Simulation summary

second intermediate in the aqueous oxidation of the Si-H bond of Si(SiH3)(CH3)(OH)-H (a cluster model of silicon with carbon) by peracetic acid, 3 further explicit waters, etchant at 1 mol/L, multistep oxidation; at this point: adduct
functional: ωB97M-V/SMD//B3LYP-D4
Si-H WBO (bond to leaving group): 0.90
partial charge on the central Si from IAO population analysis: 0.99 e
charge of the departing H atom in the intrinsic atomic orbital basis: -0.15 e